First-principles data

Q: What does r²SCAN with HSE06 band edges give for Ni_{Zn} in ZnBeSi2P4 [I-4]?
A: The N_unpaired (q = +1) is 3, the N_unpaired (q = 0) is 2, the N_unpaired (q = -1) is 1 and the N_unpaired (q = -2) is 0.00.

Q: What does r2SCAN give for P interstitial migration in corundum Al2O3 (charge state -1)?
A: The migration barrier in all three dimensions is 1.26 eV.

Task: estimate the r²SCAN with HSE06 band edges result for O_{N} in beta-Ge3N4 [P63/m] (2c position, (x, y, z) = (1/3, 2/3, 0.25)).
Answer: zero-phonon line energy E_ZPL for capture of a hole by the defect with charge -1 2.45 eV, relaxation energy for hole capture in charge state -1 0.88 eV, average vibrational quantum for hole capture by a center of charge -1 54 meV, lower limit on the Huang–Rhys factor for hole capture by a center of charge -1 16.2, classical barrier height Eb for nonradiative h⁺ capture at q = -1 0.70 eV and emission peak energy for radiative hole capture in charge state -1 1.57 eV

Task: estimate the r2SCAN result for a (001)-oriented surface of marcasite LiO2 [Pnnm] (top layer a half layer of LiO2, then LiO2, from the bulk band edges).
Answer: ionisation energy 4.7 eV

Task: estimate the r2SCAN result for a (011)-oriented surface of gunningite (ZnSO4·H2O) (top layer O, then 2 O, from the bulk band edges).
Answer: electron affinity 2.8 eV

Task: estimate the r²SCAN with HSE06 band edges result for K_{Ba} in Ti2Ba3O7 [Fmm2] (8c site at fractional coordinates (0, 0.18, 0.0), growth optimized for forming this defect) (remark: further charges may be stable).
Answer: defect formation energy ΔHD,q (q = -1, EF = EV) 1.91 eV

Q: What does r²SCAN with HSE06 band edges give for Er_{Sr} in MgSr2H6 [P-3m1] (remark: further charges may be stable)?
A: The zero-phonon line energy E_ZPL for capture of a hole by the defect with charge 0 is 3.06 eV, the relaxation energy for hole capture in charge state 0 is 0.80 eV, the average vibrational quantum for hole capture by a center of charge 0 is 77 meV, the classical barrier height Eb for nonradiative h⁺ capture at q = 0 is 1.62 eV, the emission peak energy for radiative hole capture in charge state 0 is 2.27 eV and the emission FWHM at 300 K for hole capture in charge state 0 is 0.61 eV.

Q: What does r2SCAN give for a (10-10)-oriented surface of Rh2Mg5 [P63/mmc] (top layer a half layer of Mg, then Mg)?
A: The specific surface energy is 1.1 J/m².

Q: What does r²SCAN with HSE06 band edges give for Si_{N} in Y2C3N6 [C2/m] (4i Wyckoff site with reduced coordinates (0.31, 0, 0.67)) (remark: further charges may be stable)?
A: The N_unpaired (q = +3) is 0.00, the N_unpaired (q = +2) is 1, the N_unpaired (q = +1) is 0.00 and the N_unpaired (q = -1) is 0.00.

Q: What does r2SCAN give for a (100)-oriented surface of WYN3 [Ama2] (top layer WYN3, then WYN3)?
A: The calculated forbidden gap width at the crystal surface is 1.59 eV.

Q: What does r2SCAN give for a (100)-oriented surface of In2Zn5Ba3O11 [F-43m] (top layer a half layer of Zn, then Ba)?
A: The unoccupied surface-state depth (Ec − Ess) is 0.21 eV and the mean in-plane tensile surface stress is 0.1 N/m.

Task: estimate the DD-RSH-CAM result for Li_{B} in hexagonal BN.
Answer: PL FWHM (300 K, electron capture, initial charge 0) 0.71 eV